Simulation summary

- ordered SnS1.5Se0.5, neutral Se-on-S antisite defect (site 1 of 3) in a sheet, 36-atom cell, from the pure elements: GGA-PBE (remark: doubtful: it includes the strain energy of another functional's geometry) formation energy 0.08 eV
- Zr2SiGeO8 (C2), neutral O vacancy (next to 1 Si), 24-atom cell, from the pure elements: SevenNet-0+D3(BJ) (machine-learned potential) formation energy 6.35 eV
- Si3GeSn2 (P1), neutral Sn-on-Si antisite (site 4 of 6), 24-atom cell, from the pure elements: LDA (remark: doubtful: it includes the strain energy of another functional's geometry) formation energy -0.14 eV
- AlB2-type titanium diboride, neutral O at an interstitial site, 24-atom cell, Ti-rich: vdW-DF-C09 (remark: doubtful: it includes the strain energy of another functional's geometry) formation energy 1.85 eV
- ordered Cd0.75Zn0.25S (P3m1, No. 156), neutral vacancy on the Cd sublattice (site 2 of 3), 32-atom cell, from the pure elements: MACE-MPA-0+D3(BJ) (machine-learned potential) formation energy 3.09 eV
- β-AgMgSb (P4/nmm, No. 129), neutral Ag-on-Sb antisite defect, 24-atom cell, from the pure elements: WC (remark: doubtful: it includes the strain energy of another functional's geometry) formation energy 0.78 eV
- H2MoTi2W (Cm, No. 8), neutral W-on-Mo antisite defect, 24-atom cell, from the pure elements: PET-OMat-S (machine-learned potential) formation energy 0.13 eV
- cesium hexachlorogermanate (Fm-3m, No. 225), neutral interstitial Cs, 36-atom cell, from the pure elements: optB86b-vdW (remark: doubtful: it includes the strain energy of another functional's geometry) formation energy -0.11 eV
- AlAs3In2 (I-4m2, No. 119), neutral As-on-Al antisite defect, 30-atom cell, from the pure elements: r²SCAN (remark: doubtful) formation energy 2.40 eV
- F6KRbRh (F-43m, No. 216), neutral interstitial F, 36-atom cell, from the pure elements: GGA-PBEsol formation energy 0.53 eV
- MoVS2Te2 (P3m1), neutral Mo-on-V antisite, 24-atom cell, from the pure elements: LDA (remark: doubtful: it includes the strain energy of another functional's geometry) formation energy 0.28 eV
- ordered TaSe1.5S0.5 (P3m1, No. 156), neutral vacancy on the S sublattice, 24-atom cell, from the pure elements: PET-OMAD-S (machine-learned potential) (remark: doubtful: it includes the strain energy of another functional's geometry) formation energy 3.38 eV
- Ga2AlSb3 (Cm), neutral Ga-on-Al antisite, 30-atom cell, from the pure elements: r²SCAN formation energy 0.04 eV
- zinc sulphide (Cm, No. 8), neutral vacancy on the S sublattice (site 5 of 5), 30-atom cell, S-rich: LDA (remark: doubtful: it includes the strain energy of another functional's geometry) formation energy 4.32 eV
- Al3BGaIn4N12Sc3 (P3, No. 143), neutral Li at an interstitial site, 24-atom cell, from the pure elements: r2SCAN+rVV10 formation energy 1.18 eV
- LaN4Y3 (Cmmm, No. 65), neutral vacancy on the N sublattice (next to 1 La and 5 Y), 32-atom cell, from the pure elements: PET-OMat-S+D3(BJ) (machine-learned potential) formation energy 3.30 eV
- ScTiN2 (R-3m), neutral Sc vacancy, 28-atom cell, from the pure elements: PW91 (remark: doubtful: it includes the strain energy of another functional's geometry) formation energy 4.23 eV
- Mg2N4SiSn (I-4, No. 82), neutral Sn-on-Si antisite defect, 32-atom cell, from the pure elements: GGA-PBEsol formation energy 3.79 eV
- ordered Ta0.5Nb0.5Al3 (C2/m, No. 12), neutral vacancy on the Al sublattice (next to 8 Al, 3 Nb and 1 Ta), 24-atom cell, from the pure elements: GGA-PBEsol formation energy 2.81 eV
- CuMgP (Pnma, No. 62), neutral vacancy on the Cu sublattice, 24-atom cell, from the pure elements: MACE-MPA-0 (machine-learned potential) formation energy 0.35 eV
- Al2As3Ga (C2/m, No. 12), neutral As-on-Ga antisite defect, 30-atom cell, from the pure elements: GGA-PBE (remark: doubtful: it includes the strain energy of another functional's geometry) formation energy 0.40 eV
- sederholmite (nickel selenide), neutral vacancy on the Se sublattice, 32-atom cell, Ni-rich: LDA (remark: doubtful: it includes the strain energy of another functional's geometry) formation energy 1.18 eV
- KLiMnO2 (C2/m, No. 12), neutral vacancy on the O sublattice (5-fold site), 30-atom cell, from the pure elements: LDA formation energy 5.79 eV
- zirconium nitride (P63/mmc, No. 194), neutral B at an interstitial site, 36-atom cell, Zr-rich: LDA (remark: doubtful: it includes the strain energy of another functional's geometry) formation energy 3.37 eV